Computed values

Within DFT-LDA, monoclinic (P21/c) Hf0.5Zr0.5O2 with Ti on 6.25% of the cation sites (clamped to the polar phase's (001) plane at +2% biaxial strain, in its own lowest orientation, one quasi-random Hf15Zr15Ti2O64 cell) (remark: not checked against measurements) is found to have a minimum pseudocubic lattice parameter of 5.072 Å, an intermediate pseudocubic lattice constant of 5.076 Å and a longest pseudocubic lattice constant of 5.289 Å.
Within DFT (PBEsol), barium-doped HfO₂, monoclinic P21/c polymorph, 3.12% cation-site substitution, 1.56% of O sites vacant as compensation (in-plane lattice fixed to the polar phase's (111) plane at 0% biaxial strain, most stable orientation of this phase, one Hf₃₁BaO₆₃ special quasirandom structure) (remark: not checked against measurements; the monoclinic phase is strongly distorted) is found to have a minimum pseudocubic lattice parameter of 5.075 Å, an intermediate pseudocubic lattice constant of 5.158 Å and a longest pseudocubic lattice constant of 5.409 Å.
zirconium-doped HfO₂ in the monoclinic P21/c structure (25% of cation sites, layer-by-layer filling of adjoining cation planes perpendicular to the ferroelectric phase's a axis) (variable-cell relaxation to zero stress, Hf₂₄Zr₈O₆₄ supercell) was studied in DFT-LDA, where its minimum pseudocubic lattice parameter equals 5.057 Å, its intermediate pseudocubic lattice constant equals 5.152 Å and its longest pseudocubic lattice constant equals 5.220 Å.
Within r2SCAN+rVV10, antipolar orthorhombic (Pbca) Hf0.5Zr0.5O2 with Ce on 6.25% of the cation sites (stress-free, one quasi-random Hf15Zr15Ce2O64 cell) is found to have a minimum pseudocubic lattice parameter of 5.042 Å, an intermediate pseudocubic lattice constant of 5.092 Å and a longest pseudocubic lattice constant of 5.258 Å.
Within r2SCAN meta-GGA, yttrium-doped tetragonal ZrO₂ (space group P42/nmc) with Y on 6.25% of its cation sites and compensating vacancies on 1.56% of its O sites (in-plane lattice fixed to the polar phase's (111) plane at -2% biaxial strain, most stable orientation of this phase, one Zr₃₀Y₂O₆₃ special quasirandom structure) (remark: not checked against measurements) is found to have a minimum pseudocubic lattice parameter of 5.095 Å, an intermediate pseudocubic lattice constant of 5.106 Å and a longest pseudocubic lattice constant of 5.228 Å.
t-phase ZrO₂ (space group P42/nmc) with 6.25 cation% Ge (in-plane lattice fixed to the polar phase's (111) plane at -1% biaxial strain, most stable orientation of this phase, one Zr₃₀Ge₂O₆₄ special quasirandom structure) was studied in DFT-LDA (remark: not checked against measurements), where its minimum pseudocubic lattice parameter equals 5.003 Å, its intermediate pseudocubic lattice constant equals 5.024 Å and its longest pseudocubic lattice constant equals 5.114 Å.
lutetium-doped Hf₀.₅Zr₀.₅O₂, monoclinic P21/c polymorph, 6.25% cation-site substitution, 1.56% of O sites vacant as compensation (in-plane lattice fixed to the polar phase's (111) plane at 0% biaxial strain, most stable orientation of this phase, one Hf₁₅Zr₁₅Lu₂O₆₃ special quasirandom structure) was studied in DFT-LDA (remark: not checked against measurements; the monoclinic phase is strongly distorted), where its minimum pseudocubic lattice parameter equals 5.044 Å, its intermediate pseudocubic lattice constant equals 5.139 Å and its longest pseudocubic lattice constant equals 5.315 Å.
Within DFT-LDA, zinc-doped ZrO₂, monoclinic P21/c polymorph, 3.12% cation-site substitution, 1.56% of O sites vacant as compensation (fully relaxed, single Zr₃₁ZnO₆₃ SQS) (remark: not checked against measurements) is found to have a minimum pseudocubic lattice parameter of 5.090 Å, an intermediate pseudocubic lattice constant of 5.170 Å and a longest pseudocubic lattice constant of 5.245 Å.